RuAl3 (P4_2/mnm) was studied in SevenNet-0 (machine-learned potential), where its volume equals 17.4 Å³/atom.
Within LAK, neutral platinum on the sulfur site (Pt_S) (site 3 of 6) in Nb2Pt3S6Se4 (P3m1) (45-atom cell) is found to have a density of states within about 0.4 eV of the Fermi level of 0.351 states/eV per atom.
The (100) facet of YRh2Sn (I4/mmm) (8.9 Å film) was studied in r2SCAN+SOC, where its work function equals 3.58 eV.
Within DFT-r2SCAN, a substitutional cobalt impurity at the palladium site (Co_Pd) in TiPd (P4/mmm) (1 in 16) is found to have a density of states within about 0.4 eV of the Fermi level of 1.139 states/eV per atom.
Within DFT-PBEsol, a substitutional oxygen impurity at the carbon site (O_C) (site 1 of 2) in TaNb2CN2 (P3m1) (1 in 8) is found to have a density of states within about 0.4 eV of the Fermi level of 0.299 states/eV per atom.
The (110) facet of LaScAl2 (P4/mmm) (12.5 Å film) was studied in BLYP, where its density of states within about 0.2 eV of the Fermi level equals 0.798 states/eV per atom.
The (11-20) surface of BaSrCuGe (R3m) (8.6 Å film) was studied in DFT (LDA), where its density of states within about 0.2 eV of the Fermi level equals 0.772 states/eV per atom.
Within DSH, BaPb3O4 (Pm) is found to have a theoretical band gap of 3.41 eV.